PBEsol predicts that a neutral interstitial fluorine atom (F_i) in KNa2P [Pmmn] (32-atom host supercell) (remark: doubtful) has a net spin magnetization integrated over the cell of 0.216 μ_B and a largest single-site spin moment (m_max) of 0.054 μ_B.
PBEsol gives antimony substituting for zinc (Sb_Zn) (4-fold site) in Zn3Ga2Si3N8 [Cmm2] (sublattice concentration 1/6) (remark: doubtful) a net spin magnetization integrated over the cell of 0.109 μ_B and a largest single-site spin moment (m_max) of 0.011 μ_B.
LDA gives bismuth substituting for tellurium (Bi_Te) (next to 1 Ag and 2 In) in AgIn4AlTe8 [P-42m] (sublattice concentration 1/16) (remark: doubtful) a net spin magnetization integrated over the cell of 0.270 μ_B and a largest single-site spin moment (m_max) of 0.044 μ_B.
PBEsol predicts that vanadium substituting for zinc (site 2 of 4) in 8H-zinc(II) sulfide (sublattice concentration 1/24) (remark: doubtful: the cell isn't fully relaxed) has a net spin magnetization integrated over the cell of 3 μ_B and a largest single-site spin moment (m_max) of 2.220 μ_B.
r2SCAN predicts that Ag substituting for Ni (site 2 of 2) in MgNi4O8 [R-3m] (1 in 8) (remark: doubtful: the moment doesn't fit the electron count, so bands are partly filled on this k-mesh) has a net spin magnetization integrated over the cell of 3.818 μ_B and a largest single-site spin moment (m_max) of 1.681 μ_B.
LDA predicts that a neutral nitrogen vacancy (V_N) (site 1 of 6) in Mg3Y2Si3N8 [Pm] (32-atom host supercell) (remark: doubtful: the moment doesn't fit the electron count, so bands are partly filled on this k-mesh) has a net spin magnetization integrated over the cell of 0.886 μ_B and a largest single-site spin moment (m_max) of 0.188 μ_B.
AM05 gives lead substituting for indium (Pb_In) (site 2 of 2) in KScIn2Br6 [R3] (sublattice concentration 1/6) a net spin magnetization integrated over the cell of 1 μ_B and a largest single-site spin moment (m_max) of 0.463 μ_B.
LAK predicts that phosphorus substituting for sulfur (P_S) (next to 1 Hf and 2 Sn) in a sheet of HfSnS4 (x_P = 12.5%) has a net spin magnetization integrated over the cell of 1 μ_B and a largest single-site spin moment (m_max) of 0.365 μ_B.